Simulation summary

Task: estimate the GGA-PBEsol result for a 5-atom Cu cluster on bare monoclinic WO3(001) (unreacted with the surface) (remark: the same calculation in r2SCAN+rVV10 missed its lab check; the flat form isn't level).
Answer: heaped or upright minus flat-lying energy difference -0.25 eV

Task: estimate the HSE06+D3(BJ)//r2SCAN+rVV10 result for a 2-atom Co cluster on bare α-MoO3(010) (unreacted with the surface) (remark: the same calculation in r2SCAN+rVV10 missed its lab check; may include a change of the surface itself; an atom lies within the surface; the flat form isn't level).
Answer: heaped or upright minus flat-lying energy difference -0.12 eV

Task: estimate the GGA-PBEsol result for a 6-atom Sb cluster on bare β-Si3N4(0001) (unreacted adsorbed state) (remark: the same calculation in r2SCAN+rVV10 missed its lab check; a larger cell may hold a lower, longer shape; the surface is metastable, as it has a lower form; the flat form isn't level).
Answer: heaped or upright minus flat-lying energy difference 0.28 eV

Task: estimate the r2SCAN+rVV10 result for a 6-atom Fe cluster on bare CoSi2(111), ending in a Si-Co-Si trilayer (unreacted adsorbed state) (remark: this method missed its lab check; the flat form isn't level).
Answer: heaped or upright minus flat-lying energy difference 0.90 eV

Q: What does RPBE give for Sn3 cluster on Ag(111) (unreacted adsorbed state) (remark: the same calculation in r2SCAN+rVV10 missed its lab check)?
A: The heaped or upright minus flat-lying energy difference is 0.88 eV.

Task: estimate the rev-vdW-DF2 result for a 6-atom Co cluster on bare hexagonal La2O3(0001) (unreacted with the surface) (remark: the same calculation in r2SCAN+rVV10 missed its lab check).
Answer: heaped or upright minus flat-lying energy difference -0.72 eV

Task: estimate the RPBE result for a 5-atom manganese nucleus on the clean NiAl(110) surface (unreacted adsorbed state) (remark: the same calculation in r2SCAN+rVV10 missed its lab check; the heaped form may be barely stable, or a saddle).
Answer: heaped or upright minus flat-lying energy difference 0.69 eV

Q: What does GGA-PBEsol give for Nb5 cluster on Mo(110) (unreacted adsorbed state) (remark: the same calculation in r2SCAN+rVV10 missed its lab check)?
A: The heaped or upright minus flat-lying energy difference is 1.25 eV.

Task: estimate the GGA-PBEsol result for a 2-atom Zn cluster adsorbed on Si(111) whose top Si atoms each carry one CH3 (unreacted adsorbed state) (remark: the same calculation in r2SCAN+rVV10 missed its lab check).
Answer: heaped or upright minus flat-lying energy difference 0.04 eV

Task: estimate the rev-vdW-DF2 result for a supported Bi cluster (5 atoms) on clean TiO2(110) in the rutile structure (unreacted adsorbed state) (remark: the same calculation in r2SCAN+rVV10 missed its lab check; depends on the slab's thickness).
Answer: heaped or upright minus flat-lying energy difference -1.07 eV

Q: What does r2SCAN+rVV10 give for 4-atom tin cluster on an unsupported MoS2 monolayer with one out of 16 upper-layer S atoms missing (unreacted adsorbed state) (remark: this method missed its lab check; the program warned about an electronic state; the flat form isn't level)?
A: The heaped or upright minus flat-lying energy difference is 0.16 eV.

Q: What does r2SCAN+rVV10 give for a 6-atom Re cluster on bare GaAs(110) (unreacted with the surface) (remark: this method missed its lab check; may include a change of the surface itself; a larger cell may hold a lower, longer shape; rests on an intact structure that is metastable against reacting with the surface; the flat form isn't level)?
A: The heaped or upright minus flat-lying energy difference is -2.35 eV.

Q: What does r2SCAN+rVV10 give for a 2-atom zinc nucleus on the surface of monolayer MoTe2 (unreacted adsorbed state) (remark: this method missed its lab check)?
A: The heaped or upright minus flat-lying energy difference is 0.25 eV.

Task: estimate the rev-vdW-DF2 result for a 3-atom Co cluster on bare monoclinic ZrO2(-111) (unreacted with the surface) (remark: the same calculation in r2SCAN+rVV10 missed its lab check).
Answer: heaped or upright minus flat-lying energy difference 0.20 eV

Q: What does GGA-PBEsol give for a 4-atom Sn cluster on TiN(111) capped by 1 ML F occupying the N sites of the following layer (unreacted adsorbed state) (remark: the same calculation in r2SCAN+rVV10 missed its lab check; an idealized termination)?
A: The heaped or upright minus flat-lying energy difference is 0.04 eV.

Q: What does r2SCAN+rVV10 give for a 2-atom Rh nucleus on low-cristobalite SiO2(101) covered with 4.9 NH2 per nm² (unreacted adsorbed state) (remark: this method missed its lab check; may include a change of the surface itself; an atom lies within the surface; the surface is metastable, as it has a lower form)?
A: The heaped or upright minus flat-lying energy difference is 0.86 eV.